- Ba2Ir9Al9 (space group #129): r2SCAN+rVV10 (remark: the magnetic order is undecided) maximum local magnetic moment 0.12 μB, magnetization 0.00 T, Fermi-level spin polarization magnitude 16 %
- YMn2Si2 (space group #139): DFT (r2SCAN) maximum local magnetic moment 2.37 μB, magnetization 0.00 T, Fermi-level spin polarization magnitude 0.00 %, energy of the lowest non-ferromagnetic order relative to the ferromagnetic state -28 meV per magnetic atom; vs observed: ordered moment 2.4 μB (for Mn)
- Ni4GaN (space group #65): DFT (r2SCAN) (remark: the magnetic order is undecided) maximum local magnetic moment 0.45 μB, magnetization 0.00 T, Fermi-level spin polarization magnitude 0.00 %, energy of the lowest non-ferromagnetic order relative to the ferromagnetic state -1 meV per magnetic atom
- LiFeSnO4 (space group #62): r2SCAN+U maximum local magnetic moment 3.73 μB, magnetization 0.00 T, energy of the lowest non-ferromagnetic order relative to the ferromagnetic state -4 meV per magnetic atom
- Fe5AsTe3 (space group #99): DFT (r2SCAN) maximum local magnetic moment 2.90 μB, magnetization 0.00 T, Fermi-level spin polarization magnitude 0.00 %, energy of the lowest non-ferromagnetic order relative to the ferromagnetic state -68 meV per magnetic atom
- PaMn2 (space group #227): DFT (r2SCAN) maximum local magnetic moment 2.77 μB, magnetization 0.96 T, Fermi-level spin polarization magnitude 41 %
- Y3Co (space group #62): DFT (r2SCAN) maximum local magnetic moment 0.99 μB, magnetization 0.00 T, Fermi-level spin polarization magnitude 0.00 %, energy of the lowest non-ferromagnetic order relative to the ferromagnetic state -19 meV per magnetic atom
- Ti2Te3 (space group #148): r2SCAN+rVV10 (remark: the magnetic order is undecided) maximum local magnetic moment 0.81 μB, magnetization 0.08 T, Fermi-level spin polarization magnitude 0.00 %, energy of the lowest non-ferromagnetic order relative to the ferromagnetic state 3 meV per magnetic atom
- MgMnMo2O8 (space group C2/m): r2SCAN+U maximum local magnetic moment 4.19 μB, magnetization 0.00 T, energy of the lowest non-ferromagnetic order relative to the ferromagnetic state -3 meV per magnetic atom
- Mn2CoBe3 (space group #194): DFT (r2SCAN) maximum local magnetic moment 3.33 μB, magnetization 0.00 T, Fermi-level spin polarization magnitude 0.00 %, energy of the lowest non-ferromagnetic order relative to the ferromagnetic state -165 meV per magnetic atom
- LiFeO2 (space group #186): hybrid DFT (HSE06) maximum local magnetic moment 4.01 μB, magnetization 1.48 T; vs observed: LiFeO2 (tetragonal, I41/amd): ordered moment 4.5 μB (for Fe, 77 K)
- MgIrZn (space group #74): DFT (r2SCAN) (remark: the magnetic order is undecided) maximum local magnetic moment 0.18 μB, magnetization 0.00 T, Fermi-level spin polarization magnitude 0.00 %, energy of the lowest non-ferromagnetic order relative to the ferromagnetic state -1 meV per magnetic atom
- Pd29Tl7 (space group #25): DFT (r2SCAN) (remark: the magnetic order is undecided) maximum local magnetic moment 0.12 μB, magnetization 0.02 T, Fermi-level spin polarization magnitude 20 %, energy of the lowest non-ferromagnetic order relative to the ferromagnetic state 1 meV per magnetic atom
- Y11Ga20CrO48 (space group #5): r2SCANh (remark: the magnetic order is undecided) maximum local magnetic moment 2.50 μB, magnetization 0.04 T
- Ni2IrPt (space group #166): DFT (r2SCAN) maximum local magnetic moment 0.84 μB, magnetization 0.00 T, Fermi-level spin polarization magnitude 0.00 %, energy of the lowest non-ferromagnetic order relative to the ferromagnetic state -18 meV per magnetic atom
- VMnCo3Si (space group #160): DFT (r2SCAN) maximum local magnetic moment 3.64 μB, magnetization 0.99 T, Fermi-level spin polarization magnitude 49 %